{"compound": "Ge(111) with a single bromine atom chemisorbed on each first-layer germanium atom", "system": "etch step Br2(g) → Br (on a further Br) + Br (on the site's neighbour Br and a further Br), with none of the surface's bonds parted (the first reaction of Br2 near the Ge-Ge back bond of (*Ge)3GeBr), cell area 1.25 nm²", "method": "transition-state theory on RPBE//r2SCAN+rVV10", "remark": "r2SCAN+rVV10 missed its lab check on barriers; a lower path may exist; another bond may react more easily", "log10 reaction rate (s⁻¹ per free site, from gas, 1 Torr, 25 °C)": -39.5, "log10 reaction rate (s⁻¹ per free site, from gas, 1 Torr, 250 °C)": -21.7, "log10 reaction rate (s⁻¹ per free site, from gas, 1 Torr, 600 °C)": -12.1}
{"compound": "OH-terminated α-cristobalite SiO2(101) with 4.9 OH nm⁻² as single silanols", "system": "reaction O-Si(SiCl3)(OH)2* + H2O → O-Si(OH)3* + SiHCl3 (co-reactant's ligand exchange; following O-H* + Si2Cl6 → O-Si(SiCl3)Cl2* + HCl and then O-Si(SiCl3)Cl2* + H2O → O-Si(SiCl3)Cl(OH)* + HCl and then O-Si(SiCl3)Cl(OH)* + H2O → O-Si(SiCl3)(OH)2* + HCl; the grafted Si is bonded to one O of the surface; SiCl3 = trichlorosilyl), cell area 1.63 nm²", "method": "transition-state theory on HSE06-D3(BJ)//r2SCAN+rVV10 with a ωB97M-V cluster correction", "remark": "r2SCAN+rVV10 missed its lab check on barriers; a higher saddle may lie on the way", "log10 reaction rate (s⁻¹ per free site, from the gas, 1 Torr, 100 °C)": -4.1, "log10 reaction rate (s⁻¹ per free site, from the gas, 1 Torr, 200 °C)": -3.0, "log10 reaction rate (s⁻¹ per free site, from the gas, 1 Torr, 300 °C)": -2.3, "log10 reaction rate (s⁻¹ per free site, from the gas, 1 Torr, 400 °C)": -1.8, "base-10 log of the elementary-step rate constant, in s⁻¹, from the adsorbed initial state at 100 °C": -3.2, "base-10 log of the elementary-step rate constant, in s⁻¹, from the adsorbed initial state at 200 °C": -0.1}